Calculated properties

Formula, Space group, System, Method, Remark, Result
amorphous InGaZnO4 quenched at 270 K/ps, -, "O atom (bonded to 1 In and 3 Zn; 2.95 Å from the defect) at an O vacancy holding one H (charge -1; as H on metal; the missing O was bonded to 1 In, 1 Ga and 2 Zn; nearest metals Ga at 1.9 Å, In at 2.2 Å, Zn at 2.2 Å, Zn at 2.7 Å and Zn at 3.6 Å)", r2SCAN, "such values missed their lab check; a learned potential made the glass; it may ionize in a larger cell; metals trap two of the electrons, and in HSE06 such forms are almost never as stable as charge +1", quadrupole coupling C_Q of ¹⁷O 1.24 MHz; field-gradient asymmetry η 0.23
reaction Co(Me-amd)2(g) → Co(s) + 2 CH3NC(CH3)NCH2(g) + H2(g), -, "Me-amd: N,N'-dimethylacetamidinate", r2SCAN+rVV10//rev-vdW-DF2, "this method missed its lab check, putting depositions too far uphill", electronic reaction energy 2.00 eV; reaction free energy with each gas at 1 bar (200 °C) 0.43 eV; reaction free energy with each gas at 1 bar (300 °C) 0.17 eV; reaction free energy with each gas at 1 bar (400 °C) -0.09 eV
methylated a-SiO2 (SiOCH model) with 2.8 Si-CH3 and 1.4 OH per nm², -, "reaction HexSH → C6H13S* + H* (by S-H scission, opening one of the surface's Si-O bonds; HexSH = hexanethiol), 10 Pa gas pressure, 1.45 nm² cell", transition-state theory on optB88-vdW//r2SCAN+rVV10, "r2SCAN+rVV10 missed its lab check on sticking probabilities; one patch of a glass that a learned potential made; the product can fall back, so it assumes a further step that takes 1 s; the slab may have a lower form; with estimated vibrations", "log10 of the net rate per site in s⁻¹, ignoring competing reactions (150 °C) -23.2; log10 of the net rate per site in s⁻¹, ignoring competing reactions (250 °C) -21.6; log10 of the net rate per site in s⁻¹, ignoring competing reactions (350 °C) -20.5; log10 of the net rate per site in s⁻¹, ignoring competing reactions (450 °C) -19.7"
"P42/nmc tetragonal HfO2, La on 6.25% of cation sites, compensating O vacancies on 1.56% of O sites", -, "Hf30La2O63 SQS supercell, one configuration, matched to the polar phase's (111) plane at 0% biaxial strain, own lowest-energy orientation", r2SCAN, "not checked against measurements; the tetragonal cell is distorted, and is tetragonal only on average", calculated band gap (counting any defect levels) 4.69 eV
"free-standing ZrO2 slab (parent phase: polar orthorhombic Pca21, orientation: (101), cation layers: 8)", -, "c as polar axis, both surfaces NH-substituted (3 NH for 3 O per 37 Å² on each), P+ and P− faces as cut", one-shot HSE06 on r2SCAN+rVV10 orbitals and geometries, not checked against measurements, energy of the crystal that it was cut from relative to the bulk monoclinic (P21/c) phase 62.4 meV per cation
LiRuGa2, Fm-3m, -, r2SCAN + spin-orbit coupling, not checked against measurements, squared Drude plasma energy 44.3 eV²
CuAu-I ordered In0.5Ga0.5As, -, "Si_{In} defect, In and Ga in alternate (001) planes (the real alloy is mostly random), charge +1, atom: Ga with 4 As at 2.46 to 2.55 Å, 4.1 Å from the defect", HSE06 ΔSCF on r2SCAN geometries, "such values missed their lab check, which had only other elements; one k-point can split like atoms by about 0.3 eV", core-level Ga 2p binding-energy shift (relative to the perfect crystal) 0.27 eV
interstitial C at the coincidence interface of B20 CoSi(001) with Ta-terminated WC-type TaN(0001), -, "one solute atom per 1.54 nm², with TaN strained -0.5% and -1.5% to fit a 8:21 surface-cell match at 0° rotation", r2SCAN, "not checked against measurements; an idealized interface, with no sites tried inside the TaN; the host has moments that may be an artifact; the interface was relaxed in a higher electronic state; a lower, rearranged form isn't counted; the conductor would break within itself first", free-surface segregation energy from an interstitial site in bulk CoSi (negative if bound) (solute on the CoSi fracture surface) -2.79 eV